Calculated properties

zinc blende GaAs in F-43m, #216 / r2SCAN / electronic contribution to the dielectric constant from r2SCAN: 11.67 [observed: electronic permittivity 10.9 (300 K)]
iron thorium bromide (FeTh3Br3) in P2_1/m, #11 / r2SCAN+rVV10 / net spin moment: 0.00 μB/atom